Calculated properties

Formula  Symmetry  Case  Theory  Remark  Core-level Ag 3d binding-energy shift (relative to Ag on Zn's site at charge -1) [eV]
wurtzite zinc monoxide  P63mc  silver incorporated on the zinc sublattice next to aluminum incorporated on the zinc sublattice (Ag_Zn–Al_Zn), charge 0, atom: Ag with 4 O at 2.24 to 2.37 Å, part of the defect  HSE06 ΔSCF on r²SCAN geometries  such values missed their lab check, which had only other elements  0.54